cubic Al₂Sr (No. 227), lattice parameters set to BaAl₂ values by GGA-PBEsol -> density of states within about 0.2 eV of the Fermi level 0.527 states/eV per atom, shear modulus (Hill average) 33.47 GPa, Young's modulus (Hill average) 77.56 GPa, elastic constant C11 79.67 GPa, elastic constant C12 16.98 GPa, elastic constant C44 34.97 GPa
Ga3P2As (P3m1) by MACE-MPA-0 (machine-learned potential) -> bulk modulus 78 GPa